Computed values

compound; system; theory; O–Sb nearest-neighbour bond length for charge 0 [Å]
InSb-I; Oᵢ; r2SCAN+rVV10; 1.95